| Crystal | Space group | Method | Result |
|---|---|---|---|
| TiCoPtZn | No. 119 | DFT (PBEsol) | formation energy -0.6 eV per atom |
| V2CrIr9 | No. 123 | PBEsol+DMFT | largest lasting moment of a d shell in the paramagnet 1.428 μB; largest instantaneous moment of a d shell 2.449 μB; mass enhancement of the quasiparticles 1.668 |